Calculated properties

| formula | space group | case | theory | result |
|---|---|---|---|---|
| AgKF2 | P6_3/mmc, No. 194 | -1.5% (11-20) biaxial strain | r2SCAN | elastic strain energy 1.331 meV atom⁻¹; half-trace of the in-plane stress tensor (compression negative) -0.862 GPa |
| Fe5Hf | F-43m, No. 216 | pressure: 5 GPa | PBEsol | V/N 12.2 Å³ per atom |
| CsK3Au2As2 | Pm | - | PBEsol | V/N 30.6 Å³ per atom |
| Tl2Ga2S3Te | P3m1 | at 1 GPa | r²SCAN+D3(BJ) | calculated electronic band gap 0.36 eV |
| Ti3C2V | P63/mmc | - | r²SCAN+SOC | V/N 12.3 Å³ per atom |
| Na3TeO3F3 | R3, No. 146 | - | HSE06 | calculated electronic band gap 4.65 eV |
| HgCu2SiSe2Te2 | Fmm2, No. 42 | - | PET-OMAD-S (machine-learned potential) | bulk modulus 58 GPa |
| ammonium chloride phase III | - | - | r²SCAN+D4 | calculated electronic band gap 5.82 eV |
| NaGeSb | P6_3mc, No. 186 | - | HISS | calculated direct gap E_g,dir 1.277 eV |
| CdSiF6 | R-3, No. 148 | - | r2SCAN | electron effective mass 0.60 m_e |
| ordered Sn0.25Si0.75 | P-6m2, No. 187 | lattice fixed to that of GeSi3 | HSE06 | N(E) within ~0.2 eV of E_F 0.093 states/eV per atom |
| ordered Zr0.5Ti0.5VSi | P4mm, No. 99 | - | PBEsol | minimum optical phonon frequency ω_min at the Γ point (imaginary modes negative) 155.1 cm⁻¹ |